Calculated properties

r²SCAN ΔSCF on r²SCAN+rVV10 geometries gives an N atom (in C2H6N; bonded to 2 C, and to Ga of the surface) of the adsorbed product of the step Hf(NMe2)4 → Hf(NMe2)3* + NMe2* on bare, unpassivated (110) GaAs (adsorbed at an areal density of 0.74/nm²) (remark: its lab check passed, but had no case like this; the product may have lower forms) an EB(N 1s) (adsorbate-free surface E_vac = 0, calibrated to one experimental line) of 402.17 eV.
PBE0-D3(BJ) predicts that the gas-phase reaction HfCl3(NEtMe) → HfHCl3 + MeN=CHMe (remark: not checked against measurements) has a reaction enthalpy at 298 K of 219.0 kJ mol⁻¹ and a molar reaction entropy Δ_rS_m at 298 K and 1 bar of 165 J/(mol K).
DFT (r2SCAN) gives wurtzite Al0.67Sc0.33N doped with 16.7% Y on the cation sites ((0001) epitaxial film, -1% biaxial strain, alloy modeled by one Al24Sc16Y8N48 SQS) (remark: not checked against measurements) an a-axis length of 3.370 Å and a c-axis length of 5.110 Å.
LDA on r²SCAN geometries predicts that glide on (111) with slip vector 1/2[1-10] in germanium (Ge) (Fd-3m, No. 227) (shuffle plane, 2% in-plane biaxial tension) (remark: not checked against measurements) has a γus (normal and lateral relaxation) of 1216 mJ/m².
rev-vdW-DF2 gives CoCl2* → CoCl* + Cl* on Co/Si-terminated CoSi(100) (remark: this method puts whole depositions too far uphill) a ΔEr (each adsorbed species calculated separately) of 0.47 eV.
RPBE//rev-vdW-DF2 gives an adlayer of NH on Cu(111) (0.9 nm² cell) (remark: the surface itself rearranges) an integral formation energy per adsorbate at 6.7 nm⁻², NH3(g)/H2(g) references of 1.33 eV and an integral formation energy per adsorbate at 8.9 nm⁻², NH3(g)/H2(g) references of 1.54 eV.
B2GP-PLYP-D3(BJ)//ωB97X-D3(BJ) gives the gas-phase dissociative ionization e⁻ + TaEtCl2 → TaEtCl + Cl⁺ + 2 e⁻ (remark: not checked against measurements; a ground state's spin is unsure) a 0 K thermochemical threshold energy of 17.65 eV.
DFT (r2SCAN) predicts that platinum incorporated on the titanium sublattice (Pt_Ti) in anatase titanium dioxide has a Bader charge of the Pt atom in charge state +4 of 2.16 e, a Bader charge of the Pt atom in charge state +3 of 2.14 e, a Bader charge of the Pt atom in charge state +2 of 2.06 e, a Bader charge of the Pt atom in charge state +1 of 1.92 e, a Bader charge of the Pt atom in charge state 0 of 1.75 e and a Bader charge of the Pt atom in charge state -2 of 1.04 e.